Within DFT-r2SCAN, molybdenum dinitride (MoN2) [P63/mmc] (+2.4% uniaxial strain along [11-20]) is found to have a mean transverse strain ε_trans of -0.528 %.
Within DFT-r2SCAN, Ba2Sb [I4/mmm] (-1.5% uniaxial strain along [110]) is found to have a mean transverse strain ε_trans of 0.241 %.
Within DFT-r2SCAN, SnGe [P-6m2] (+1.5% uniaxial strain along [0001]) is found to have a mean transverse strain ε_trans of -0.218 %.
Within DFT-r2SCAN, 15R-ZnS [R3m] (+3.6% uniaxial strain along [11-20]) is found to have a mean transverse strain ε_trans of -1.064 %.